Calculated properties

When MgInF5 (space group C2/c, no. 15) is calculated with r²SCAN, the bulk elastic modulus is 94 GPa.